Q: What does PBEsol on HSE06 geometries give for the Al-Co pair (Al_{Si}–Coᵢ) in Si (charge 0, spin 1, about C3v symmetry, nucleus: Co with 1 Al at 2.42 Å and 9 Si at 2.47 to 2.77 Å, part of the defect and with the most spin)?
A: The spin-up minus spin-down electron count in the atom's Voronoi cell is 1.288 electrons.